Simulation summary

Formula  Space group  System  Functional  Result  experiment
YH₂F  P4/mmm, #123  -  PBEsol  elastic constant C33 227.7 GPa; elastic constant C44 7.66 GPa  -
PbSiC₂  R3m, #160  on the lattice of SnSiC2  PBE  elastic constant C33 402.5 GPa; elastic constant C44 75.73 GPa  -
TiMoCoAl5  P4/mmm  -  PBE  elastic constant C33 229.1 GPa; elastic constant C44 90.06 GPa; Poisson's ratio (Hill average) 0.294  -
WMoTe₄  P-6m2, #187  -  rev-vdW-DF2  elastic constant C33 46.80 GPa; elastic constant C44 20.85 GPa; Poisson's ratio (Hill average) 0.185  -
Y₂InGaO₆  R3, #146  -  PBEsol  elastic constant C33 212.1 GPa; elastic constant C44 61.95 GPa; hole mass (harmonic mean over directions) 1.820 m_e  -
NaLaSn2O6  P4/mmm  -  PBEsol  elastic constant C33 295.3 GPa; elastic constant C44 63.25 GPa; Poisson's ratio (Hill average) 0.286; longitudinal speed of sound in a polycrystal 6.531 km/s; transverse speed of sound in a polycrystal 3.575 km/s; elastic Debye temperature 502.3 K  -
InAlN₂  P3m1, #156  -  PBEsol  elastic constant C33 311.4 GPa; elastic constant C44 59.84 GPa; Poisson's ratio (Hill average) 0.305; Vickers hardness (empirical estimate) 10.97 GPa; longitudinal speed of sound in a polycrystal 6.890 km/s; transverse speed of sound in a polycrystal 3.648 km/s  -
wurtzite AlSb  -  -  PBEsol  elastic constant C33 110.0 GPa; elastic constant C44 22.50 GPa  -
GeSi₃  P-4m2, #115  -  r²SCAN  elastic constant C33 157.9 GPa; elastic constant C44 78.99 GPa  -
Mg₂SnGeO₆  R3, #146  -  PBEsol  elastic constant C33 246.4 GPa; elastic constant C44 75.43 GPa; Poisson's ratio (Hill average) 0.270; longitudinal speed of sound in a polycrystal 7.208 km/s; transverse speed of sound in a polycrystal 4.045 km/s; elastic Debye temperature 611.3 K  -
Cu₂InGaO₄  P-3m1, #164  -  PBEsol  elastic constant C33 419.0 GPa; elastic constant C44 22.97 GPa; Poisson's ratio (Hill average) 0.364; longitudinal speed of sound in a polycrystal 5.697 km/s; transverse speed of sound in a polycrystal 2.637 km/s; elastic Debye temperature 384.0 K  -
delafossite AgInO₂  -  -  PBEsol  elastic constant C33 316.5 GPa; elastic constant C44 11.54 GPa; Poisson's ratio (Hill average) 0.382  -
tetragonal BiOCl  P4/nmm  -  LDA  elastic constant C33 79.09 GPa; elastic constant C44 27.27 GPa; Poisson's ratio (Hill average) 0.296  -
SiO₂  R32, #155  -  LDA  elastic constant C33 226.1 GPa; elastic constant C44 39.52 GPa; Poisson's ratio (Hill average) 0.334; longitudinal speed of sound in a polycrystal 6.435 km/s; transverse speed of sound in a polycrystal 3.215 km/s; elastic Debye temperature 430.4 K  SiO2 (alpha-quartz, P3121): Debye temperature 572 K (single crystal, 298 K, from elastic constants); SiO2 (amorphous): Poisson's ratio 0.17 (glass), longitudinal speed of sound 5970 m/s, or 5.97 km/s (fused silica); SiO2 (amorphous, fused quartz): transverse speed of sound 3764 m/s
HfSSe  P3m1, #156  -  rev-vdW-DF2  elastic constant C33 38.70 GPa; elastic constant C44 11.11 GPa  -
SnSSe  P3m1  -  PBE+D3(BJ)  elastic constant C33 30.87 GPa; elastic constant C44 9.17 GPa; Poisson's ratio (Hill average) 0.254  -
Ga₄TeSeS₂  P3m1, #156  -  LDA  elastic constant C33 33.13 GPa; elastic constant C44 9.29 GPa  -
ScIn₃O₆  R3, #146  -  LDA  elastic constant C33 231.8 GPa; elastic constant C44 69.94 GPa; Poisson's ratio (Hill average) 0.333; longitudinal speed of sound in a polycrystal 6.484 km/s; transverse speed of sound in a polycrystal 3.248 km/s; elastic Debye temperature 471.6 K  -
MgZnGe₂O₆  R3, #146  -  PBEsol  elastic constant C33 273.7 GPa; elastic constant C44 56.61 GPa; Poisson's ratio (Hill average) 0.303; longitudinal speed of sound in a polycrystal 7.187 km/s; transverse speed of sound in a polycrystal 3.821 km/s; elastic Debye temperature 592.7 K  -
Ca₂PCl  P3m1, #156  -  PBEsol  elastic constant C33 74.45 GPa; elastic constant C44 2.20 GPa; Poisson's ratio (Hill average) 0.386  -
InGaN₂  P3m1, #156  -  PBE  elastic constant C33 284.1 GPa; elastic constant C44 59.07 GPa; Poisson's ratio (Hill average) 0.286; Vickers hardness (empirical estimate) 10.47 GPa; longitudinal speed of sound in a polycrystal 6.033 km/s; transverse speed of sound in a polycrystal 3.305 km/s  -
Cs₆OI₄  R-3c, #167  -  PBE  elastic constant C33 19.03 GPa; elastic constant C44 4.81 GPa; Poisson's ratio (Hill average) 0.248; longitudinal speed of sound in a polycrystal 1.967 km/s; transverse speed of sound in a polycrystal 1.138 km/s; elastic Debye temperature 99.66 K  -
Al₂PAs  R3m, #160  -  PBE  elastic constant C33 148.8 GPa; elastic constant C44 38.09 GPa; Poisson's ratio (Hill average) 0.258; Vickers hardness (empirical estimate) 6.510 GPa; longitudinal speed of sound in a polycrystal 6.649 km/s; transverse speed of sound in a polycrystal 3.799 km/s  -
Al₃NP₂  P3m1, #156  -  r²SCAN  elastic constant C33 252.5 GPa; elastic constant C44 49.81 GPa; Poisson's ratio (Hill average) 0.281; Vickers hardness (empirical estimate) 8.343 GPa; longitudinal speed of sound in a polycrystal 8.393 km/s; transverse speed of sound in a polycrystal 4.630 km/s  -